Task: estimate the AM05 result for RuZr6Se2 in P-62m, #189.
Answer: E_f -0.76 eV per atom

Task: estimate the rVV10 result for germanium monoxide in Pmn2_1, #31.
Answer: E_f -1.29 eV per atom
Experimentally, GeO (phase not stated) has a formation enthalpy of -262 kJ/mol (298 K).

Task: estimate the r2SCAN meta-GGA result for CaBa3TeSe3 in Amm2, #38.
Answer: E_f -2.24 eV per atom

Task: estimate the DFT (PBEsol) result for Pt5Ru in Amm2, #38.
Answer: E_f 0.09 eV per atom

Task: estimate the PET-OMat-S (machine-learned potential) result for HgCaBr2 in R-3m, #166 (remark: doubtful: it relaxed to a cell whose proportions differ from the given one's by over 8%).
Answer: E_f -1.63 eV per atom

Task: estimate the PET-MAD-S 1.6 (machine-learned potential) result for AlVTa2Nb2 in C2/m, #12.
Answer: E_f -0.03 eV per atom

Task: estimate the PET-OMat-S (machine-learned potential) result for Pd2Fe3 in P4/mmm, #123.
Answer: E_f -0.02 eV per atom

Q: What does HSE06 hybrid DFT give for Ru6Al5P in Immm (remark: doubtful: it includes the strain energy of another functional's geometry)?
A: The E_f is -0.86 eV per atom.

Task: estimate the PET-OMat-S (machine-learned potential) result for ZnTi8 in I4/mmm, #139.
Answer: E_f -0.03 eV per atom

Task: estimate the DFT (PBEsol) result for Mn2VNb in P4/mmm, #123.
Answer: E_f -0.19 eV per atom

Task: estimate the r²SCAN+D3(BJ) result for lithium orthogermanate in Cmcm, #63 (remark: doubtful: it includes the strain energy of another functional's geometry).
Answer: E_f -2.22 eV per atom

Task: estimate the r2SCAN meta-GGA result for SnRh3 in I4/mmm, #139.
Answer: E_f -0.26 eV per atom